r2SCAN+rVV10 gives the etch step (*Ge)2(*GeCl)SiCl + Cl2(g) → (*Ge)2SiCl2 + *GeCl2 (Cl2 breaking the Si-Ge dimer bond; Ge in place of three of the site's Si neighbours) on Si(100)-(2×1), with one Cl on each dimer atom (1.18 nm² cell) a length of the new Si-Cl bond in the product of 2.12 Å and a length of the new Ge-Cl bond in the product of 2.26 Å.